Computed values

DFT-r2SCAN predicts that TiTa2NbO8 (space group Immm) (at 6 GPa) has a maximum distance from O to its first-shell neighbors of 2.051 Å and a volumetric change of -2.291 %. DFT-PBEsol predicts that LiGeTaO<sub>5</sub> (space group C2/c) (+2.4% uniaxial strain along [010]) has a maximum distance from O to its first-shell neighbors of 2.009 Å and an average Poisson strain of -0.438 %. DFT-PBEsol predicts that SiO<sub>2</sub> (silicon dioxide) (space group P1) has a maximum distance from O to its first-shell neighbors of 1.645 Å. DFT (LDA) gives Sr<sub>2</sub>ZnWO<sub>6</sub> (strontium zinc tungstate) (space group P2<sub>1</sub>/c) (+1% biaxial strain in the (001) plane) a maximum distance from O to its first-shell neighbors of 2.099 Å and an out-of-plane strain normal to (001) of -1.060 %. DFT-PBEsol predicts that Ba<sub>2</sub>SrTi<sub>3</sub>O<sub>9</sub> (space group Amm2) (-0.5% biaxial strain in the (001) plane) has a maximum distance from O to its first-shell neighbors of 2.111 Å and an out-of-plane strain normal to (001) of 0.312 %. DFT-PBEsol gives CuSeO<sub>4</sub> (copper(II) selenate) (space group Cmcm) (-0.75% uniaxial strain along [100]) a maximum distance from O to its first-shell neighbors of 1.703 Å and an average Poisson strain of 0.299 %. DFT-PBEsol predicts that SnWO<sub>5</sub> (space group Pmn2<sub>1</sub>) has a maximum distance from O to its first-shell neighbors of 2.067 Å. DFT-PBEsol gives MgZnO<sub>2</sub> (space group Cm) (-3% biaxial strain in the (001) plane) a maximum distance from O to its first-shell neighbors of 1.981 Å and an out-of-plane strain normal to (001) of 3.151 %.